First-principles data

[DFT-r2SCAN] MgHfZrAg (No. 99): calculated energy band gap = 0.0 eV
[DFT-PBEsol] Cu2MgCl4 (No. 39), P = 1.5 GPa: calculated energy band gap = 1.2 eV
[HSE06+D3(BJ)] InPS (No. 12): calculated energy band gap = 1.6 eV
[DFT-HSE06] In4NP2Sb (No. 156), P3m1-ordered, unlike-pair fraction 30%: calculated energy band gap = 0.0 eV
[BLYP] Mg2ZnAs2 (Ibam), -3% uniaxial strain along [001]: calculated energy band gap = 0.0 eV
[DFT-r2SCAN] TiMoAl6 (No. 67), P = 8 GPa: calculated energy band gap = 0.0 eV
[DFT-HSE06] Pd8Si2Bi (C2/m): calculated energy band gap = 0.0 eV
[DFT-HSE06] ScB4N5 (No. 82): calculated energy band gap = 4.8 eV
[HSEsol] V8W (I4/mmm): calculated energy band gap = 0.0 eV
[GW (G0W0@r²SCAN)] BiPSe3 (No. 11): calculated energy band gap = 0.6 eV
[GW (G0W0@r²SCAN)] Sr2AuO2I (No. 166): calculated energy band gap = 3.9 eV
[DFT-HSE06] Zn6SSe2Te3 (Amm2): calculated energy band gap = 1.9 eV